1. BeO2 [No. 205], -1% biaxial strain in the (001) plane: GGA-PBEsol min. optical phonon freq. at Γ (imag. as negative) 351.1 1/cm, ⟨ε_∞⟩ 3.810, long-wavelength refractive index n_∞ averaged over polarisation directions 1.952
2. NaK2PO4 [No. 82]: LDA ΔH_f -2.5 eV per atom
3. HfZrS3Se [Cm]: HSE06+D3(BJ) ΔH_f -1.8 eV per atom
4. AlKC2O6 [No. 148]: r²SCAN (remark: without LO-TO splitting) highest phonon wavenumber at q = 0 (without LO–TO splitting) 1453 1/cm
5. Al3Ni2 [No. 194], on the lattice of Ni2Si3: r²SCAN DOS within ~0.2 eV of E_F 0.469 states/eV per atom
6. La2ScSnN [P4/mmm]: TM (remark: doubtful: the average over energy may be far from the value at the Fermi level itself, and can even change the other way) DOS within ~0.2 eV of E_F 0.889 states/eV per atom
7. Pb2CsFrF6 [No. 225], -2.4% biaxial strain in the (111) plane: r²SCAN (remark: without LO-TO splitting) highest phonon wavenumber at q = 0 (without LO–TO splitting) 436 1/cm
8. AlK3P2 [No. 72]: r²SCAN+D4 (remark: without LO-TO splitting) highest phonon wavenumber at q = 0 (without LO–TO splitting) 374 1/cm